First-principles data

r2SCAN+rVV10 run on Be17Zr2 (#166) finished: incompressibility = 131 GPa
DFT-r2SCAN run on Rh4CdZnTe2 (I4/mmm) finished: incompressibility = 41 GPa
DFT-r2SCAN run on Ni2Fe3Mn3Zr4 (#166) finished: incompressibility = 118 GPa
DFT-PBEsol run on Rh2Sc4Sr3Ba2Si2O10 (#139) finished: incompressibility = 110 GPa
r2SCAN+rVV10 run on Sn3PtO8 (#31) finished: incompressibility = 216 GPa
r2SCAN+rVV10 run on Sn3Al6ScY3Ca3O24 (#167) finished: incompressibility = 158 GPa
DFT-r2SCAN run on Sr2Ge4TeO12 (#125) finished: incompressibility = 118 GPa
DFT-r2SCAN run on MoTa7N8 (#44) finished: incompressibility = 361 GPa
r2SCAN+U run on NiZnBa2O5 (#74) finished: incompressibility = 96 GPa
DFT-r2SCAN run on Li10Lu10O19 (P21/m) finished: incompressibility = 127 GPa
DFT-r2SCAN run on L12 SnPd3 finished: incompressibility = 167 GPa
DFT (LDA) run on SnPdSc (#216) finished: incompressibility = 114 GPa
DFT-r2SCAN run on BiFeCl4 (P4/nnc) finished: incompressibility = 8 GPa
DFT-r2SCAN run on Hf2NiS4 (#12) finished: incompressibility = 77 GPa
r2SCAN+rVV10 run on Li2HgSnSe4 (Pmn21) finished: incompressibility = 35 GPa
DFT-r2SCAN run on SrZn3Te4 (I-42m) finished: incompressibility = 39 GPa
DFT-r2SCAN run on TiRbO2 (#166) finished: incompressibility = 111 GPa
r2SCAN+rVV10 run on Sn7InMoMg7Sb16 (#1) finished: incompressibility = 43 GPa
DFT-r2SCAN run on Ti29N30 (#156) finished: incompressibility = 293 GPa
DFT-r2SCAN run on GaHf3C2 (#194) finished: incompressibility = 168 GPa
r2SCAN+U run on ZnCuF5 (#14) finished: incompressibility = 59 GPa
DFT-r2SCAN run on Sc5Zr2Ta3Os10 (I4/mmm) finished: incompressibility = 228 GPa
DFT-r2SCAN run on TiMg4K2F14 (#12) finished: incompressibility = 53 GPa
DFT-r2SCAN run on AlNbReO6 (Cmmm) finished: incompressibility = 252 GPa